DFT results

* orthorhombic Ba4BiOTe (space group Cmcm): r2SCAN+rVV10 Ba 5d partial density of states at the Fermi level per eV per Ba atom 1.03, Bi 6s partial density of states at the Fermi level per eV per Bi atom 0.014, Bi 6p partial density of states at the Fermi level per eV per Bi atom 0.11, O 2p partial density of states at the Fermi level per eV per O atom 0.066, Te 5s partial density of states at the Fermi level per eV per Te atom 0.012, Te 5p partial density of states at the Fermi level per eV per Te atom 0.053
* cubic intermetallic YPdZnIn (space group F-43m): r2SCAN Y 4d partial density of states at the Fermi level per eV per Y atom 0.72, Pd 4d partial density of states at the Fermi level per eV per Pd atom 0.18, Zn 3d partial density of states at the Fermi level per eV per Zn atom 0.011, In 5s partial density of states at the Fermi level per eV per In atom 0.022, In 5p partial density of states at the Fermi level per eV per In atom 0.36
* tetragonal intermetallic VMnRuGa (space group P4mm): r2SCAN V 3d partial density of states at the Fermi level per eV per V atom 0.84, Mn 3d partial density of states at the Fermi level per eV per Mn atom 0.61, Ru 4d partial density of states at the Fermi level per eV per Ru atom 0.76, Ga 4s partial density of states at the Fermi level per eV per Ga atom 0.028, Ga 4p partial density of states at the Fermi level per eV per Ga atom 0.16
* monoclinic Hg2SiF5 (space group Cm): r2SCAN+rVV10 Hg 5d partial density of states at the Fermi level per eV per Hg atom 0.007, Si 3p partial density of states at the Fermi level per eV per Si atom 0.003, F 2p partial density of states at the Fermi level per eV per F atom 0.004
* hexagonal cobalt germanide (Co3Ge2) (space group P-6m2): r2SCAN Co 3d partial density of states at the Fermi level per eV per Co atom 1.23, Ge 4s partial density of states at the Fermi level per eV per Ge atom 0.032, Ge 4p partial density of states at the Fermi level per eV per Ge atom 0.26
* orthorhombic hafnium zirconium rhodium silicide (Hf2ZrRh4Si4) (space group Immm): r2SCAN Hf 5d partial density of states at the Fermi level per eV per Hf atom 0.46, Zr 4d partial density of states at the Fermi level per eV per Zr atom 1.03, Rh 4d partial density of states at the Fermi level per eV per Rh atom 0.46, Si 3p partial density of states at the Fermi level per eV per Si atom 0.27
* monoclinic intermetallic Sc2Mg3Al3 (space group Pm): r2SCAN Sc 3d partial density of states at the Fermi level per eV per Sc atom 0.95, Al 3p partial density of states at the Fermi level per eV per Al atom 0.39
* orthorhombic intermetallic Ti4Nb3Pd (space group Pmmm): r2SCAN Ti 3d partial density of states at the Fermi level per eV per Ti atom 1.26, Nb 4d partial density of states at the Fermi level per eV per Nb atom 1.24, Pd 4d partial density of states at the Fermi level per eV per Pd atom 0.21
* tetragonal intermetallic FeCoPt2 (space group P4/mmm): r2SCAN Fe 3d partial density of states at the Fermi level per eV per Fe atom 0.41, Co 3d partial density of states at the Fermi level per eV per Co atom 0.51, Pt 5d partial density of states at the Fermi level per eV per Pt atom 0.19
* tetragonal strontium magnesium iridium germanide (Sr2MgIr4Ge3) (space group P-4m2): r2SCAN Sr 4d partial density of states at the Fermi level per eV per Sr atom 0.29, Ir 5d partial density of states at the Fermi level per eV per Ir atom 0.36, Ge 4s partial density of states at the Fermi level per eV per Ge atom 0.055, Ge 4p partial density of states at the Fermi level per eV per Ge atom 0.26
* monoclinic intermetallic MnFe2Zn6 (space group C2/m): r2SCAN Mn 3d partial density of states at the Fermi level per eV per Mn atom 0.41, Fe 3d partial density of states at the Fermi level per eV per Fe atom 0.52, Zn 3d partial density of states at the Fermi level per eV per Zn atom 0.007
* Ba2Pd3In (space group R-3m): r2SCAN Ba 5d partial density of states at the Fermi level per eV per Ba atom 0.70, Pd 4d partial density of states at the Fermi level per eV per Pd atom 0.27, In 5s partial density of states at the Fermi level per eV per In atom 0.079, In 5p partial density of states at the Fermi level per eV per In atom 0.84
* monoclinic barium ytterbium silver sulfide (Ba2YbAg5S6) (space group C2/m): r2SCAN Ag 4d partial density of states at the Fermi level per eV per Ag atom 0.16, Ba 5d partial density of states at the Fermi level per eV per Ba atom 0.042, Yb 5d partial density of states at the Fermi level per eV per Yb atom 0.023, Yb 4f partial density of states at the Fermi level per eV per Yb atom 2.90, S 3p partial density of states at the Fermi level per eV per S atom 0.33
* orthorhombic Y3RhPd2In2Sn (space group Amm2): r2SCAN Y 4d partial density of states at the Fermi level per eV per Y atom 0.91, Rh 4d partial density of states at the Fermi level per eV per Rh atom 0.64, Pd 4d partial density of states at the Fermi level per eV per Pd atom 0.14, In 5s partial density of states at the Fermi level per eV per In atom 0.020, In 5p partial density of states at the Fermi level per eV per In atom 0.79, Sn 5s partial density of states at the Fermi level per eV per Sn atom 0.023
* hexagonal intermetallic Sc3Ru2PdIn3 (space group P-62m): r2SCAN Sc 3d partial density of states at the Fermi level per eV per Sc atom 0.86, Ru 4d partial density of states at the Fermi level per eV per Ru atom 0.88, Pd 4d partial density of states at the Fermi level per eV per Pd atom 0.19, In 5s partial density of states at the Fermi level per eV per In atom 0.044, In 5p partial density of states at the Fermi level per eV per In atom 0.71
* hexagonal intermetallic Sc6PdBi2 (space group P-62m): r2SCAN Sc 3d partial density of states at the Fermi level per eV per Sc atom 0.89, Pd 4d partial density of states at the Fermi level per eV per Pd atom 0.12, Bi 6s partial density of states at the Fermi level per eV per Bi atom 0.010, Bi 6p partial density of states at the Fermi level per eV per Bi atom 0.060